Calculated properties

P63/mmc WSe2(0001) on Fd-3m Ge(100); r²SCAN+rVV10; ideal work of separation 0.391 J m-2; shortest film–substrate distance 2.91 Å; potential step due to the interface dipole -0.200 eV
Fm-3m HfC(100) on Fm-3m CoSi2(111); r²SCAN+rVV10; ideal work of separation 2.61 J m-2; shortest film–substrate distance 1.92 Å; contact potential difference Φ(film) − Φ(substrate) -1.01 eV
bilayer with CdCl2 on top of arsenene; r²SCAN+rVV10 with HSE06 band edges (remark: this method failed a lab check: barrier for holes); valence band offset ΔEv (positive if lower in the top layer) 3.25 eV
F-43m BN (100)/Cmcm MgTi2O5 (110) interface, lattice match 2; r²SCAN+rVV10 with HSE06 band edges; valence band offset ΔEv (positive if lower in the substrate) 2.17 eV; conduction band offset ΔEc (positive if lower in the substrate) 3.51 eV
F-43m AlAs(110) on P-3m1 MgO2H2(0001); r²SCAN+rVV10 with HSE06 band edges; valence band offset ΔEv (positive if lower in the substrate) -0.0514 eV; conduction band offset ΔEc (positive if lower in the substrate) -4.61 eV
Pm-3m LaSn3(100) on Cmcm CaTi2O4(001); r²SCAN+rVV10; ideal work of separation 1.73 J m-2; shortest film–substrate distance 2.33 Å; contact potential difference Φ(film) − Φ(substrate) 0.516 eV
Fd-3m C (110)/P3_121 GeO2 (01-11) interface, lattice match 2; r²SCAN+rVV10 with HSE06 band edges; valence band offset ΔEv (positive if lower in the substrate) 1.55 eV; conduction band offset ΔEc (positive if lower in the substrate) 1.42 eV
Fm-3m Au (111)/R-3c Al6Ge5 (10-11); r²SCAN+rVV10; shortest film–substrate distance 2.47 Å
orthorhombic Hf2BN (Cmcm); r²SCAN; atomic volume 12 Å3/atom
P2_1/c HfO2 (10-1)/P6_3mc ZnO (10-10); r²SCAN+rVV10; ideal work of separation 1.83 J m-2; shortest film–substrate distance 1.98 Å; potential step due to the interface dipole 0.407 eV
I41/amd Sn(100) on P-3m1 Sb2Te(0001); r²SCAN+rVV10; ideal work of separation 0.503 J m-2; shortest film–substrate distance 3.12 Å; contact potential difference Φ(film) − Φ(substrate) -0.130 eV
C2/m NbAs2 (10-1)/Fm-3m SrS (100); r²SCAN+rVV10; shortest film–substrate distance 3.07 Å; potential step due to the interface dipole 0.719 eV
I-42d MgGeP2 (100)/Fd-3m Mg2GeO4 (111); r²SCAN+rVV10; ideal work of separation 2.14 J m-2; shortest film–substrate distance 1.87 Å; potential step due to the interface dipole -0.417 eV
Im-3m Nb (110)/Cmc2_1 BaZnF4 (010); r²SCAN+rVV10; shortest film–substrate distance 2.25 Å; potential step due to the interface dipole 1.94 eV
I-42d CuAlTe2 (103)/P6_3/mmc MoTe2 (0001), lattice match 2; r²SCAN+rVV10; ideal work of separation 0.188 J m-2; shortest film–substrate distance 3.65 Å; potential step due to the interface dipole -0.0247 eV
Cmc2_1 SrBi2Ta2O9 (100)/Fdd2 Au2O3 (010); r²SCAN+rVV10; ideal work of separation 1.85 J m-2; shortest film–substrate distance 1.98 Å; potential step due to the interface dipole -0.864 eV
Ta3In on amorphous ZrO2; r²SCAN with HSE06 band edges (remark: a learned potential made the glass; doubtful); p-type barrier height 3.96 eV
Fm-3m Al (111)/I4_122 CdAs2 (110); r²SCAN+rVV10 (remark: this method failed a lab check: work of separation); ideal work of separation 0.911 J m-2
Sc on BP(110); r²SCAN; interface energy per unit area -2.26 J m-2
F-43m CdSe (110)/Fd-3m La2Hf2O7 (110) interface; r²SCAN+rVV10 with HSE06 band edges; valence band offset ΔEv (positive if lower in the substrate) 1.45 eV; conduction band offset ΔEc (positive if lower in the substrate) -3.06 eV
film of Zr0.8La0.2O1.9 on GaN; r²SCAN with hybrid band edges (remark: a learned potential made the glass; this method failed a lab check: barrier for electrons); conduction-band offset ΔEc (insulator minus the semiconductor) 1.39 eV
Im-3m Ta(110) on Pm-3m Ca3PN(110); r²SCAN+rVV10 (remark: this method failed a lab check: work of separation); ideal work of separation 1.64 J m-2
film of Pd (111) on rock salt-structured BaO (110); r²SCAN+rVV10 (remark: this method failed a lab check: a work of adhesion's change between two substrates); ideal work of separation 1.43 J m-2; metal–substrate work of adhesion Wa (not exceeding 2σ_metal) 1.43 J m-2; contact angle (CA) 104 degrees
Fm-3m Au(111) on C2/m AlNbO4(110); r²SCAN+rVV10; shortest film–substrate distance 2.45 Å; potential step due to the interface dipole 0.193 eV
I4/mcm CuAl2 (110) contact to P2_12_12_1 BaGeO3 (001); r²SCAN+rVV10 with HSE06 band edges (remark: this method failed a lab check: a barrier's change between two metals on one substrate); n-type barrier height 0.577 eV; p-type barrier height 4.93 eV
Pnnm CuSe2 (010)/R3m RbIO3 (11-20); r²SCAN+rVV10; shortest film–substrate distance 2.28 Å; potential step due to the interface dipole 0.476 eV
bilayer with SnSe on top of MoS2; HSE06 with r²SCAN's spin-orbit shift; theoretical Eg(bottom layer) 2.07 eV; theoretical Eg(top layer) 1.51 eV
Cmcm SrSn (010)/Pm-3m HoMg (100); r²SCAN+rVV10; ideal work of separation 1.14 J m-2; shortest film–substrate distance 3.12 Å; contact potential difference Φ(film) − Φ(substrate) -0.872 eV
Pnma IrGe (001)/F-43m BeSe (110), lattice match 2; r²SCAN+rVV10; shortest film–substrate distance 2.23 Å; potential step due to the interface dipole -0.300 eV
orthorhombic La3CS2 (Fddd); r²SCAN (remark: the crystal is unstable); energy liberated by reaction with solid Al 1.08 eV per Al atom
I4_1/amd Sn (110)/P6_3/mmc Be (10-11), lattice match 3; r²SCAN+rVV10; ideal work of separation 1.61 J m-2; shortest film–substrate distance 2.52 Å; contact potential difference Φ(film) − Φ(substrate) -0.609 eV
P63/m Ca5P3O12F(11-20) on P42/mnm SnO2(110); r²SCAN+rVV10 with HSE06 band edges; valence band offset ΔEv (positive if lower in the substrate) -0.360 eV; conduction band offset ΔEc (positive if lower in the substrate) 4.33 eV